Simulation summary

We ran r2SCAN+rVV10 on a sheet of TiSnPtS6 (R3) (3 layers thick) (remark: doubtful: the cells may differ in a second way, such as a distortion that only some of them made, so their differences needn't come from the stated change) and found that its CBM depth below vacuum is 5.69 eV.
We ran HSE06 on Ca3LaRh4Sn8 (Cm) and found that its formation energy is -0.80 eV per atom.
We ran HSE06 on a sheet of GaSF (remark: doubtful) and found that its CBM depth below vacuum is 3.20 eV.
We ran AM05 on a S atom occupying a Te lattice site (next to 3 Sb) in a sheet of ScSbSe2Te (1 of 6 replaced) (remark: doubtful) and found that its ionisation energy is 4.78 eV.
When a Zr atom occupying a Bi lattice site in NiPtBi2O8 (P2/m) (1 of 4 replaced) is calculated with HSE06 (remark: doubtful: it includes the strain energy of another functional's geometry), the ΔE_sub is -6.81 eV.
We ran PBEsol+D3 on a Si atom occupying an O lattice site in cubic inverse perovskite Ca3GeO (1 of 8 replaced) (remark: doubtful: the moment doesn't fit the electron count, so bands are partly filled on this k-mesh) and found that its total spin moment m_s of the cell is 0.994 μ_B and its highest spin moment of any atom is 0.316 μ_B.
When SmTlSe2 (R-3m) is calculated with PBEsol, the net magnetic moment μ is 1.27 μB per atom.
When Sn2Si3C4Ge (Imm2) is calculated with r2SCAN, the density of states within about 0.2 eV of the Fermi energy is 0.213 states/eV per atom.